{"formula": "rhombohedral Al₁₃Fe₃(0001) surface", "sg": "R3c, #161", "case": "treated as non-magnetic", "xc": "r2SCAN", "surface formation energy [J m⁻²]": 1.53}
{"formula": "double perovskite Ba2MnMoO6", "sg": "Fm-3m", "xc": "r²SCAN+U", "bulk modulus B_0 [GPa]": 133}
{"formula": "tetragonal MgCu₂SiTe₄", "sg": "I-42m, #121", "xc": "a model fitted to full electron-phonon transport (PBEsol, on bands fitted to HSE06's, with spin-orbit coupling)", "peak thermoelectric power factor for electron doping [μW/(cm K²)]": 18}
{"formula": "tetragonal Pt₂Si", "case": "wavelength: 633, thickness: 10", "xc": "PBEsol", "lowest plasma energy ħω_p over all polarisations [eV]": 6.05, "plasma frequency anisotropy ω_p,mid/ω_p,max along the principal axes": 0.66, "633 nm reflectivity [%]": 63, "quasi-static Q_LSPR (−ε_1/ε_2) at 633 nm": 0.34, "lightness L*": 82, "a* (redness/greenness)": 0.00}
{"formula": "orthorhombic SnCdAsP", "sg": "I2₁2₁2₁, #24", "xc": "r²SCAN with the gap of HSE06, with independent particles", "imaginary refractive index k of the film at 193 nm": 2.41, "film n at 193 nm": 1.48}
{"formula": "chalcopyrite BeGeN₂", "case": "temperature: 300", "xc": "r2SCAN", "lattice contribution to the c-axis thermal conductivity at room temperature from Boltzmann transport theory at the r2SCAN level [W m-1 K-1]": 88.18}
{"formula": "Sr2Zn3Ge", "sg": "Pmm2", "case": "wavelength: 633, thickness: 10", "xc": "r2SCAN", "a* (redness/greenness)": -6, "CIELAB b*": 17, "CIELAB chroma": 18, "solar absorptance α_s (flat surface) [%]": 46, "visible light transmittance of a film 10 nm thick [%]": 43, "spectral width of the hyperbolic region [eV]": 0.00}
{"formula": "cubic BiAgPd₂(211) surface", "sg": "Fm-3m, #225", "xc": "r2SCAN", "surface formation energy [J m⁻²]": 0.96}